Task: estimate the r2SCAN with HSE06 band edges result for the oxygen vacancy (V_O) in β-Li3TaO4 (space group C2/c) (8f position, fractional coordinates 0.2, 0.12, 0.37, synthesis conditions most favouring the defect) (remark: further charges may be stable).
Answer: formation energy with Fermi level in mid gap 0.01 eV

Task: estimate the r2SCAN+rVV10 with HSE06 band edges result for zinc on the copper site (Zn_Cu) in KCuS (space group Pnma) (under the most favorable growth conditions for the defect).
Answer: formation energy with Fermi level in mid gap 1.77 eV

Q: What does r2SCAN with HSE06 band edges give for nitrogen on the oxygen site (N_O) in cubic spinel ZnIn2O4 (under the most favorable growth conditions for the defect)?
A: The formation energy with Fermi level in mid gap is 2.84 eV.

Task: estimate the r2SCAN with HSE06 band edges result for the strontium vacancy (Vac_Sr) in Sr2VN3 (space group C2/c) (8f position, fractional coordinates 0.25, 0.2, 0.85, synthesis conditions most favouring the defect).
Answer: formation energy with Fermi level in mid gap 2.64 eV

Task: estimate the r2SCAN with HSE06 band edges result for fluorine on the oxygen site (F_O) in CaTi2O5 (space group Pbam) (4f site at (0, 0.5, 0.29), at the chemical potential limit giving the lowest defect formation energy) (remark: further charges may be stable).
Answer: formation energy with Fermi level in mid gap -1.36 eV

Q: What does r2SCAN with HSE06 band edges give for the titanium vacancy (V_Ti) in LiNbO3-type ZnTiO3 (under the most favorable growth conditions for the defect)?
A: The formation energy with Fermi level in mid gap is 2.86 eV.

Q: What does r2SCAN with HSE06 band edges give for oxygen on the arsenic site (O_As) in alpha-Mg3As2 (24d site (0.27, 0, 0.25), growth conditions most favorable to the defect)?
A: The formation energy with Fermi level in mid gap is 2.00 eV.

Task: estimate the r2SCAN with HSE06 band edges result for Sn on In's site in Ba2In2O5 (space group Ima2) (site 4a at 0 0 0.5, in the growth that favours it most) (remark: further charges may be stable).
Answer: formation energy with Fermi level in mid gap -0.28 eV

Task: estimate the r2SCAN with HSE06 band edges result for magnesium on the zinc site (Mg_Zn) in ZnSe2O5 (space group Pbcn) (in equilibrium with the host's decomposition products).
Answer: formation energy with Fermi level in mid gap -0.08 eV

Q: What does r2SCAN with HSE06 band edges give for fluorine on the oxygen site (F_O) in RbLiMoO4 (space group Cc) (Wyck. 4a, frac. coords. 0.24 0.21 0.57, most defect-favoring growth limit)?
A: The formation energy with Fermi level in mid gap is 0.92 eV.

Task: estimate the r2SCAN+rVV10 with HSE06 band edges result for a barium antisite on the yttrium site (Ba_Y) in Ba2YAlSe5 (space group P-1) (under the most favorable growth conditions for the defect).
Answer: formation energy with Fermi level in mid gap 0.70 eV

Task: estimate the r2SCAN+rVV10 with HSE06 band edges result for silicon on the aluminum site (Si_Al) in YMgAlSe4 (space group Imma) (under the most favorable growth conditions for the defect).
Answer: formation energy with Fermi level in mid gap 0.31 eV